Computed values

monoclinic ordered Sc₀.₁₂₅Al₀.₈₇₅N (space group Cm), Zr-for-Al substitution (Zr_Al), alloy with ordered site occupancy, 2a crystallographic site with 4 adjacent nitrogen atoms, 1.91 Å away on average, μ_i set to the energy per atom of each pure element by DFT-HSE06 (remark: a hybrid suits this metal reservoir poorly; not checked against measurements) => formation energy with Fermi level in mid gap 0.15 eV
bare AlN (101̄0) substrate, B atom (bonded to 3 F, and to N of the surface) of intact adsorbed BF3, adsorption density 1.08 nm⁻² by r2SCAN ΔSCF on r2SCAN+rVV10 geometries (remark: its lab check passed, but had no case like this; at best metastable, as a reacted form is lower; a bond of the surface opens) => core-level B 1s binding energy (from the vacuum level of the adsorbate-free surface, calibrated to one measured line) 199.18 eV
a-InGaZnO (In:Ga:Zn = 1:2:1), In atom (bonded to 5 O; 3.96 Å from the defect) at an O vacancy with one H 3.9 Å away (charge -1; as H on metal; the missing O was bonded to 2 Ga and 1 Zn; the metals nearest to the vacant site are Ga at 1.3 Å, Ga at 2.1 Å, In at 2.1 Å, Ga at 3.3 Å and Ga at 3.4 Å) by LAK on r2SCAN geometries (remark: such values missed their lab check, which had only other elements; a learned potential made the glass; metals trap two of the electrons, and in HSE06 such forms are almost never as stable as charge +1) => quadrupole coupling C_Q of ¹¹⁵In 289 MHz
GaN (gallium nitride), Cr-for-Ga substitution (Cr_Ga), neutral defect with 3 unpaired electrons by DFT-HSE06 (remark: from a small supercell, whose images affect the defect strongly; the force constants are rough) => stretching force constant between Cr and N (the 3 nearest N) 9.0 eV/Å², stretching force constant between Cr and N (the 4th nearest N) 5.3 eV/Å²